Simulation summary

K2NaPrAs2 [P-4m2] by DFT-r2SCAN → ΔE$_{f}$ -0.91 eV per atom
RbOsO3 [No. 187] by DFT-r2SCAN → ΔE$_{f}$ -1.41 eV per atom
orthorhombic vanadium(II) oxide [Pbcm, No. 57] by DFT-r2SCAN → calculated density 5.74 g/cm^3, energy of cohesion 5.97 eV per atom [observed: VO (Fm-3m): density 5.76 g/cm³ (288 to 298 K), cohesive energy 1195 kJ/mol, or 6.193 eV per atom (heats of formation)]
K2CN2 [C2/m] by r²SCAN+rVV10 → average volume per atom 17.5 A^3/atom
YNb3N4 [R-3m] by DFT-r2SCAN → bulk elastic modulus 279 GPa
NiAs-type IrSn, nonmagnetic calculation by DFT-r2SCAN → shear modulus 62.8 GPa, tensile modulus 168 GPa
CsYS2 [R3m] by DFT-HSE06 → ΔE$_{f}$ -2.02 eV per atom
triclinic Ac$_{4}$Cu$_{3}$TeO$_{12}$ [P-1, No. 2] by DFT-r2SCAN → average volume per atom 13.2 A^3/atom
tetragonal LiHgVO$_{4}$ [P-42$_{1}$m, No. 113] by DFT-HSE06 → computed E$_{gap}$ 3.90 eV
monoclinic SrFe$_{2}$O$_{4}$ [Cm, No. 8] by DFT-r2SCAN → magnetic moment per atom 0.00 μ_B/atom
tetragonal Li$_{5}$TlS$_{4}$ [P-4m2, No. 115] by DFT-r2SCAN → magnetic moment per atom 0.00 μ_B/atom
trigonal Mn$_{2}$C [P-3m1, No. 164] by DFT-r2SCAN → average volume per atom 10.4 A^3/atom
ReB2 [P6/mmm] by DFT-r2SCAN → ΔE$_{f}$ 0.23 eV per atom
tetragonal Cs$_{2}$NaCrF$_{5}$ [P4/mmm, No. 123] by DFT-r2SCAN → magnetic moment per atom 0.00 μ_B/atom
cubic Rb$_{2}$PaTaSe$_{6}$ [Fm-3m, No. 225] by r²SCAN+rVV10 → average volume per atom 29.5 A^3/atom
trigonal KMgInSb$_{2}$ [P3m1, No. 156] by HSEsol → ΔE$_{f}$ -0.49 eV per atom